compound & space group & system & functional & remark & result \\
\hline
PbHgSe$_{2}$ & No. 160 & - & TPSS & - & m$_{e}$* 0.33 m₀ \\
AuAg & No. 129 & - & r²SCAN & - & (ρλ)_ab 8.389 10⁻¹⁶ Ω m²; ρλ along the c-axis 10.17 10⁻¹⁶ Ω m² \\
NbW$_{2}$Mo$_{2}$C$_{5}$ & No. 156 & - & HSE06 & - & electronic DOS in a window of about ±0.2 eV centered on the Fermi energy 0.219 states/eV per atom \\
InGa$_{2}$B$_{2}$As$_{5}$ & No. 160 & - & PBEsol & - & minimum optical phonon frequency ω$_{min}$ at the Γ point (imaginary modes negative) 33.37 cm-1 \\
Ba$_{6}$NaCd$_{2}$In$_{3}$ & No. 71 & +2% isotropic strain within the (010) plane & PET-OMAD-S (machine-learned potential) & without LO-TO splitting & maximum zone-center phonon frequency (no LO-TO splitting) 121 cm-1 \\
SrCO$_{3}$ & No. 160 & -1.5% [0001] uniaxial strain & r²SCAN & - & minimum optical phonon frequency ω$_{min}$ at the Γ point (imaginary modes negative) 147.7 cm-1 \\
TaWN & No. 157 & - & MACE-MPA-0 (machine-learned potential) & - & Voigt–Reuss–Hill shear modulus 100.2 GPa; polycrystalline Young's modulus (Hill) 267.2 GPa; elastic constant C$_{11}$ 382.4 GPa; elastic constant C$_{12}$ 184.4 GPa; elastic constant C$_{13}$ 220.2 GPa; elastic constant C$_{33}$ 393.7 GPa \\
Na$_{2}$HPS$_{4}$ & No. 8 & - & PBEsol & - & bulk modulus K 13 GPa \\
La3FeSb & P4mm & - & PBEsol & - & electronic DOS in a window of about ±0.2 eV centered on the Fermi energy 0.840 states/eV per atom; Voigt–Reuss–Hill shear modulus 25.56 GPa; polycrystalline Young's modulus (Hill) 66.30 GPa; elastic constant C$_{11}$ 78.34 GPa; elastic constant C$_{12}$ 35.89 GPa; elastic constant C$_{13}$ 40.34 GPa \\
K$_{2}$Na$_{2}$HgAs$_{2}$ & No. 166 & - & HSE06 & - & calculated band gap E$_{g}$ 1.3 eV \\
GaAl$_{2}$BSb$_{4}$ & No. 6 & - & optPBE-vdW & - & formation energy per atom 0.0 eV/atom \\
Ni4Zn3Al & I4/mmm & at 2.5 GPa & r²SCAN & - & relative volume change -1.410 % \\
ReMn$_{2}$Ga & No. 225 & - & PBEsol & - & electronic DOS in a window of about ±0.2 eV centered on the Fermi energy 0.665 states/eV per atom; mean Fermi velocity ⟨v$_{F}$⟩ 2.588 10⁵ m/s; Voigt–Reuss–Hill shear modulus 117.8 GPa; polycrystalline Young's modulus (Hill) 310.3 GPa; elastic constant C$_{11}$ 406.6 GPa; elastic constant C$_{12}$ 220.8 GPa \\
Cd3Hg2Se5 & I-4m2 & - & r²SCAN & - & minimum optical phonon frequency ω$_{min}$ at the Γ point (imaginary modes negative) 17.16 cm-1 \\
open-framework Si (Si24) & - & - & PBEsol & - & minimum optical phonon frequency ω$_{min}$ at the Γ point (imaginary modes negative) 54.77 cm-1 \\
ordered MgSi$_{0.5}$Sn$_{0.5}$ & No. 139 & - & PET-MAD-S 1.6 (machine-learned potential) & - & formation energy per atom 0.1 eV/atom \\